{"formula": "gaseous Fe(iPr-amd)", "case": "name: (N,N'-diisopropylacetamidinato)iron", "xc": "binary-encounter-Bethe (BEB) theory on G0W0 levels//ωB97X-D3(BJ)", "remark": "not checked against measurements; a ground state's spin is unsure", "peak total electron-impact ionization cross section [Å²]": 30.8, "electron energy at the peak of the ionization cross section [eV]": 76}